Calculated properties

At the r2SCAN on r2SCAN+rVV10 geometries level, a Ru atom (bonded to 5 O, and to 2 Ru of the surface) of intact adsorbed Ru(acac)3 on bare Ru(0001) (coverage 0.63 per nm²) (remark: partly dissociated, with a bond stretched by over 18%) shows a ground-state QTAIM charge of Ru of 1.12 e, a net Bader charge of the core-ionized ruthenium atom, core-hole charge included of 0.80 e and an adsorbate Bader electron gain in the core-hole state (overstates charge transfer) of 1.08.